Computed values

Compound & Symmetry & Functional & Remark & Result \\
\hline
MgWPd6 & P4/mmm, No. 123 & r²SCAN & - & shear modulus 86.2 GPa; tensile modulus 223 GPa; Poisson ratio (ν) 0.29; density 11.7 g/cm³; bulk modulus under hydrostatic loading 181 GPa; A^U 0.39 \\
Pd6Sn2Sb & P-62m & r²SCAN & - & width of the energy range where the principal components of Re ε differ in sign 0.00 eV; avg. Im ε_inter for λ from 800 to 2500 nm 37 \\
Rb2VI2Cl4 & I4/mmm & r2SCAN+U+rVV10 & - & in-plane (ab) hole effective mass 2.4 mₑ; mh* along c 0.86 mₑ \\
Cu2Au & I4/mmm & r²SCAN & - & 3d orbital population per Cu atom (occupied states) 9.8; band center ε_3d − EF of occupied Cu states -2.70 eV; 5d orbital population per Au atom (occupied states) 9.8; band center ε_5d − EF of occupied Au states -4.86 eV \\
Zr2Nb3W & R-3m, No. 166 & r²SCAN & - & E_form 0.02 eV/atom \\
CaRu2Zn2C & P4/mmm, No. 123 & r²SCAN & - & average net Bader charge per Ca atom 1.42 e; average net Bader charge per Ru atom -0.08 e; average net Bader charge per Zn atom -0.11 e; average net Bader charge per C atom -1.04 e \\
PdTe5 & P2/m, No. 10 & r2SCAN+rVV10 & - & average atomic basin volume of palladium from Bader analysis 18.6 Å^3; average atomic basin volume of tellurium from Bader analysis 30.7 Å^3 \\
BaSrZn5 & Pnma, No. 62 & r²SCAN & - & Ba 5d projected DOS at the Fermi level (states/eV per Ba atom) 0.71; Sr 4d projected DOS at the Fermi level (states/eV per Sr atom) 0.71; Zn 3d projected DOS at the Fermi level (states/eV per Zn atom) 0.006 \\
Sc3PdSi2 & Pnma, No. 62 & r²SCAN & - & E_form -0.83 eV/atom \\
HfZrIn & I4mm, No. 107 & r²SCAN & - & C_abs/V of a small sphere in water (400–700 nm) 12 μm²/μm³; C_abs/V of a small sphere in water (700–1350 nm) 4.4 μm²/μm³ \\
CrRh5Zn2 & I4/mmm & r²SCAN & - & bare intraband plasma frequency ħω_p 4.53 eV; minimum unscreened plasma energy over polarizations 4.01 eV; lowest plasmon energy ħω_pl 21.70 eV; −ε′/ε″ (633 nm) 0.35; solar absorptance of an opaque sample 29 %; visible light transmittance of a 10 nm film 12 % \\
Sc3OCl7 & P3m1, No. 156 & r2SCAN + spin-orbit coupling & - & band gap Eg including spin-orbit coupling (r2SCAN) 3.87 eV \\
W5RhIr6 & Immm, No. 71 & r²SCAN & - & interband imaginary permittivity ε″ at 0.5 eV 114; interband imaginary permittivity ε″ at 0.75 eV 89; interband imaginary permittivity ε″ at 1 eV 67; interband imaginary permittivity ε″ at 1.25 eV 47; interband imaginary permittivity ε″ at 1.5 eV 43; interband imaginary permittivity ε″ at 2 eV 37 \\
Zr2Cu3Ga & Fmmm, No. 69 & r²SCAN & - & reflectance (λ = 450 nm) 48 %; reflectance (λ = 550 nm) 58 %; reflectance (λ = 633 nm) 59 %; reflectance (λ = 650 nm) 59 % \\
CaB2C2 & I4/mcm, No. 140 & r²SCAN & - & elastic stiffness C11 441 GPa; elastic stiffness C12 228 GPa; elastic stiffness C13 16.9 GPa; elastic stiffness C33 152 GPa; elastic stiffness C44 59.7 GPa; elastic stiffness C66 218 GPa \\
La2Pt3Al5 & Ibam & r²SCAN & - & average net Bader charge per La atom 1.51 e; average net Bader charge per Pt atom -3.04 e; average net Bader charge per Al atom 1.22 e \\
Ba2LaNbO6 & R-3, No. 148 & r2SCAN shifted to the HSE06 gap & - & photon energy hν at the 1 per micron onset of direct absorption 4.88 eV; computed absorption onset energy minus bandgap 0.20 eV; photon energy hν at the 10 per micron onset of direct absorption 5.44 eV; α_dir(589 nm) 0.00 per μm; photovoltaic efficiency limit of a 0.5 μm film from direct optical transitions 0.0 % \\
HoMo3B7 & Pnma, No. 62 & r²SCAN & 4f levels left out & computed bandgap energy 0.00 eV \\
EuScGe2O7 & C2, No. 5 & HSE06 & - & computed minimum direct band gap 3.54 eV \\
RhPt6In & C2/m, No. 12 & r²SCAN & - & average atomic basin volume of rhodium from Bader analysis 13.6 Å^3; average atomic basin volume of platinum from Bader analysis 16.4 Å^3; average atomic basin volume of indium from Bader analysis 12.7 Å^3 \\
LaTi11O20 & P-1, No. 2 & r2SCAN+U & - & E_form -3.28 eV/atom \\
GeAs2Te4 & R-3m, No. 166 & r2SCAN+rVV10 shifted to the HSE06 gap & - & refractive index for 589 nm light polarised normal to the c axis 4.42; RI at 589 nm (along c) 5.20 \\
Bi2HfS5 & Cmcm, No. 63 & r2SCAN shifted to the HSE06 gap + spin-orbit coupling & - & computed absorption onset energy minus bandgap 0.04 eV; photon energy hν at the 10 per micron onset of direct absorption 1.86 eV; α_dir(589 nm) 19 per μm; photovoltaic efficiency limit of a 0.5 μm film from direct optical transitions 29.8 % \\
C14H32Br6P2Se & P-1 & r2SCAN+rVV10 & - & shear modulus 6.1 GPa; tensile modulus 15.9 GPa; Poisson ratio (ν) 0.31; density 2.24 g/cm³; bulk modulus under hydrostatic loading 13.7 GPa; A^U 2.5 \\
BaCuScTeSe2 & Cmcm, No. 63 & r2SCAN+rVV10 shifted to the HSE06 gap & - & long-wavelength refractive index 2.80; ε_inf 7.84; optical constant n at 589 nm 3.34; long-wavelength Δn 0.244; double refraction for 589 nm light 0.607; photon energy hν at the 1 per micron onset of direct absorption 2.03 eV \\
Sc2ZnC & P63/mmc, No. 194 & r²SCAN & - & Zn quadrupolar coupling constant CQ (absolute value) 10.3 MHz; highest NQR transition frequency for Zn 3.10 MHz; C-site Vzz 0.64 ×10²¹ V/m²; (Vxx − Vyy)/Vzz at the C site 0.00 \\
Fe3Ni13 & P-6m2, No. 187 & r²SCAN & - & net spin moment 1.15 Bohr magnetons per atom \\
ordered Mg0.5Hg0.25Zn0.25Se & I-42m, No. 121 & r2SCAN+rVV10 shifted to the HSE06 gap & - & computed absorption onset energy minus bandgap 0.03 eV; photon energy hν at the 10 per micron onset of direct absorption 3.26 eV; α_dir(589 nm) 0.00 per μm; photovoltaic efficiency limit of a 0.5 μm film from direct optical transitions 18.8 % \\
In4Sn2Bi5 & C2/m, No. 12 & r2SCAN+rVV10 & - & real part ε1 of the complex permittivity for 633 nm light -23; optical dielectric constant (imaginary part, 633 nm) 25 \\
Zn2O(SO4) & C2/m, No. 12 & r2SCAN shifted to the HSE06 gap & - & long-wavelength refractive index 1.67; ε_inf 2.81; optical constant n at 589 nm 1.69; long-wavelength Δn 0.031; double refraction for 589 nm light 0.032; Vd 63 \\
Al2Te3 & Cc, No. 9 & r2SCAN+rVV10 & - & elastic stiffness C44 18.0 GPa; elastic stiffness C55 16.0 GPa; elastic stiffness C66 17.5 GPa; elastic stiffness C15 -0.4 GPa; elastic stiffness C25 -0.6 GPa; elastic stiffness C35 -2.0 GPa \\
CaNiZnGe2 & I-4m2, No. 119 & r²SCAN & - & ωp 4.93 eV; Fermi-surface rms average of vF 6.40 ×10⁵ m/s; electrical resistivity times electron MFP 13.4 ×10⁻¹⁶ Ω m²; smallest principal plasma frequency 4.75 eV; largest principal plasma frequency 5.27 eV; product of resistivity and electron mean free path along the most favourable axis 11.3 ×10⁻¹⁶ Ω m² \\